Simulation summary

We ran LAK on r2SCAN geometries on an O atom (bonded to 3 In at 2.03 to 2.10 Å) in low-density a-InGaZnO₄ model with ρ = 5.53 g·cm⁻³ (defect-free, quenched sample 4) (remark: such values missed their lab check; a learned potential made the glass) and found that its NQCC C_Q for ¹⁷O is 3.29 MHz.